Simulation summary

Crystal, Method, Remark, Result
tetragonal YB4 (001) contact on monoclinic ScNbO4 (010), r2SCAN+rVV10 with HSE06 band edges, this method failed a lab check: a barrier's change between two metals on one substrate, electron barrier 0.403 eV; hole barrier 4.73 eV
tetragonal TiAl (110) contact on orthorhombic SrBi2Ta2O9 (100), r2SCAN+rVV10 with HSE06 band edges, this method failed a lab check: a barrier's change between two metals on one substrate, electron barrier 1.32 eV; hole barrier 2.41 eV
hexagonal Sr (0001) contact on monoclinic Ba2TiO4 (001), r2SCAN+rVV10 with HSE06 band edges, this method failed a lab check: a barrier's change between two metals on one substrate, electron barrier 1.03 eV; hole barrier 4.73 eV
face-centered cubic Au (111) contact on trigonal Sm2O2S (0001), r2SCAN+rVV10 with HSE06 band edges, this method failed a lab check: a barrier's change between two metals on one substrate; 4f levels left out, electron barrier 2.16 eV; hole barrier 1.77 eV
TaN (11-20) [P-6m2] contact on monoclinic ScAl3N4 (010) [wurtzite (11-20)], r2SCAN+rVV10 with HSE06 band edges, this method failed a lab check: a barrier's change between two metals on one substrate, electron barrier 2.35 eV; hole barrier 2.69 eV
Rh(001) on Li2O(110) (antifluorite structure), r2SCAN+rVV10 with HSE06 band edges, -, electron barrier 3.70 eV
interface between GdSi and Si (100), r2SCAN with HSE06 band edges, this method failed a lab check: a barrier's change on adding atoms; 4f levels left out, electron barrier 0.333 eV; hole barrier 0.786 eV
hexagonal WC (10-11) contact on monoclinic Ga2Se3 (010), r2SCAN+rVV10 with HSE06 band edges, this method failed a lab check: a barrier's change between two metals on one substrate, electron barrier 0.753 eV; hole barrier 1.30 eV
Fm-3m Au(111) on F-43m NbRuSb(110), r2SCAN+rVV10 with HSE06 band edges, this method failed a lab check: a barrier's change between two metals on one substrate, electron barrier 0.418 eV; hole barrier 0.575 eV
tetragonal TiAl3 (001) contact on sodalite-type Ca4Al6O13 (100), r2SCAN+rVV10 with HSE06 band edges, this method failed a lab check: a barrier's change between two metals on one substrate, electron barrier 2.48 eV; hole barrier 3.11 eV
cubic HoTl (100) contact on hexagonal SrCuAs (10-10), r2SCAN+rVV10 with HSE06 band edges, this method failed a lab check: a barrier's change between two metals on one substrate; 4f levels left out, electron barrier 0.547 eV; hole barrier -0.0229 eV
CuPd (110)/Al2O3 (01−12) (corundum structure), r2SCAN+rVV10 with HSE06 band edges, -, electron barrier 4.45 eV